Calculated properties

crystal  space group  method  excess of the least direct gap over the band gap by HSE06 with spin-orbit coupling [eV]  narrowing of HSE06's band gap by spin-orbit coupling [eV]
pyrite-type CdS2  -  HSE06 with spin-orbit coupling  0.28  0.00
Tl3NbTe4  I-43m, no. 217  HSE06 with spin-orbit coupling  0.13  0.28
PdPt2Cl6  C2/m  HSE06 with spin-orbit coupling  0.30  0.12
Sr2AgAuP2  Pmma  HSE06 with spin-orbit coupling  0.00  -0.02